formula, space group, system, method, remark, result
gaseous Rh(OH)Cl2, -, -, ωB97M-V//ωB97X-D3(BJ), a ground state's spin is unsure, E_T − E_S 9.9 kJ/mol
clean (100) surface of copper, -, "one impact of a neutral 50 eV Ar atom, incidence: normal, impact parameters: 0.95 Å and 1.75 Å (two first-layer Cu atoms), slab temperature: 0 K, depth origin: topmost host atom, positive downward", r2SCAN molecular dynamics, "one trajectory, not a mean", potential energy gain after 22.8 fs 19.03 eV; potential energy gain after 29.3 fs 13.85 eV; potential energy gain after 103.9 fs 25.17 eV; potential energy gain after 185.5 fs 20.66 eV; potential energy gain after 242.4 fs 19.25 eV; potential energy gain after 327.8 fs 16.04 eV
C, Fd-3m, "substitutional Ba impurity (BaC), q = +2, S = 2/2, without phonon–carrier scattering, n_def = 1×10²⁰ cm⁻³", HSE06 (partly with r2SCAN force constants) + T-matrix and Boltzmann transport, "the same calculation in r2SCAN missed its lab check on dopants that give free carriers; leaves out scattering by the defect's spin or reorientation; from a small supercell, whose images affect the defect strongly", drop in κ_lat at room temperature 84 %; thermal resistivity increment ΔW (300 K) 2.1 m K/kW
glassy InGaZnO4, -, "Ga atom (with a share of the trapped electrons; neighbours O at 1.92, 1.93 and 2.00 Å; H at 1.96 Å; nearest metal Ga at 2.49 Å; 1.47 Å from the defect) at an O vacancy holding one H (charge -1; as H on metal; the missing O was bonded to 2 Ga and 1 Zn; nearest metals Ga at 1.5 Å, Ga at 1.5 Å, Zn at 2.0 Å, Zn at 3.8 Å and In at 3.8 Å)", LAK on r2SCAN geometries, "such values missed their lab check; a learned potential made the glass; metals trap two of the electrons, and in HSE06 such forms are almost never as stable as charge +1", quadrupole interaction constant C_Q of the ⁷¹Ga nucleus -17.5 MHz; asymmetry parameter η of the electric field gradient tensor 0.40
amorphous oxide with a metal composition of In:Ga:Zn = 1:1:2, -, "O atom (bonded to 1 Ga and 2 Zn; 3.68 Å from the defect) at an O vacancy with one H 3.1 Å away (charge -1; as H on metal; the missing O was bonded to 2 Ga and 1 Zn; the metals nearest to the vacant site are In at 1.8 Å, Zn at 2.1 Å, Ga at 2.7 Å, In at 3.0 Å and Ga at 3.1 Å)", r2SCAN, "not checked against measurements; a learned potential made the glass; it may ionize in a larger cell; metals trap two of the electrons, and in HSE06 such forms are almost never as stable as charge +1; without the cell's charged background, about 0.2 eV higher per unit of positive charge; with the core hole its sign may differ", initial-state O 1s core-level binding energy shift relative to the O average in the defect-free film -0.16 eV; defect-induced initial-state shift in the O 1s binding energy of the same atom 0.42 eV
the transition state of the gas-phase silylation ScCp2Cl + Si2H6 → Sc(SiH3)Cp2 + SiH3Cl, -, singlet path, ωB97X-D3(BJ), -, length of the forming Si–Cl bond 2.21 Å; Mayer bond order between the bond-forming Si and Cl atoms 0.77
TiSi, Pnma, "Cd in solid solution, chemical potentials bounded by the elemental phases or spontaneous vacancy formation, competing compounds not considered", PBEsol on r2SCAN geometries, not checked against measurements, "activation energy for interstitial diffusion at equilibrium under Ti-rich conditions, referenced to the most stable site 6.92 eV; activation energy for interstitial diffusion at equilibrium under Si-rich conditions, referenced to the most stable site 5.81 eV"
monoclinic ZrO2, P21/c, "Se on O's site, on the O site with 4 Zr neighbours at a mean 2.21 Å, net spin 1 μB at charge +5 and 0 μB at charge +4", HSE06, "it has rearranged away from the named sites; one charge is never the lowest (negative U); an unsure charge correction; the host also self-traps holes; such barriers missed their lab check, and real ones can be far lower", "ΔE_b for hole capture, q = +4 (classical, from potential energy curves along the configuration coordinate) 0.10 eV; Marcus barrier height for hole trapping at the defect with charge +4 0.10 eV"